Calculated properties

MnCoPt2Ni2 (P2/m, No. 10) by HISS → net spin moment 1.52 μ_B/atom
SbAs3Ag4Se8 (R-3m, No. 166) by PET-OMat-S (machine-learned potential) (remark: doubtful: the cell and its end members may not have kept one structure) → formation energy referenced to the R-3m phases of SbAgSe2 and AsAgSe2 5.842 meV per atom
Pt3In2 (P63/mmc), Be substituting for Pt, 1 in 24 by DFT (r2SCAN) (remark: doubtful) → ΔE_sub 0.54 eV
Zr2SnPtSe8 (P3m1, No. 156) by BEEF-vdW → calculated energy of the lowest unoccupied state relative to the highest occupied state 0.086 eV
PdSe2 (Pa-3, No. 205), Nb-on-Pd substitution, 1 in 8 by SG4 (remark: doubtful) → ΔE_sub -0.59 eV
Sn2OF5 (C2/m, No. 12), N-on-O substitution, 1 in 4 by hybrid DFT (HSE06) → total magnetic moment per cell 1 μB
ramsdellite TiO2 (Pnma, No. 62), Rh-on-Ti substitution, 1 in 8 by hybrid DFT (HSE06) → calculated energy of the lowest unoccupied state relative to the highest occupied state 1.835 eV, total magnetic moment per cell 1 μB, highest spin moment of any atom 0.618 μB
Pt2AgZn2 (P4/mbm), (100) surface, 11.0 Å film by HSEsol (remark: doubtful: it includes the strain energy of another functional's geometry) → E_surf 1.71 J/m²
IrPdCo2Si2 (P4mm, No. 99) by DFT (r2SCAN) → cell parameter a 3.529 Å, length of lattice vector c 5.998 Å, calculated density 10.51 g/cm^3, nearest-neighbor distance averaged over all atoms 2.321 Å, average nearest-neighbor distance around Co (CN = 8) 2.401 Å
Mg2Ga (P-62m), (10-10) surface, 14.0 Å film by PET-OMat-S (machine-learned potential) → E_surf 0.59 J/m²
Fe3Ge (Pm-3m, No. 221), Bi-on-Fe substitution, 4.17% Bi by HSEsol → density of states within about 0.4 eV of the Fermi energy 0.290 states/eV per atom, spin polarization near E_F -16.38 %, total magnetic moment per cell 66.33 μB, highest spin moment of any atom 3.088 μB
AuCuSi (F-43m, No. 216), neutral Au-site vacancy, 24-atom cell, from the pure elements by DFT (r2SCAN) (remark: doubtful: the cell's symmetry or starting geometry may have kept it from a lower structure) → energy of formation 1.59 eV
Ti2VSi2Ge (Cmmm, No. 65) by PBEsol+DMFT → largest long-lived d-shell local moment in the paramagnetic state 0.224 μB, largest instantaneous d-shell moment m_inst 1.835 μB, quasiparticle mass enhancement 1.195
ScBiGa4Al2N8 (Pm) by DFT (r2SCAN) → calculated electronic band gap 0.71 eV
chalcopyrite CuInTe2, Bi-on-Cu substitution, 1 in 8 by PET-OMat-S (machine-learned potential) → ΔE_sub 1.55 eV
GdNbO4 (I41/amd, No. 141) by N12-SX → net spin moment 1.17 μ_B/atom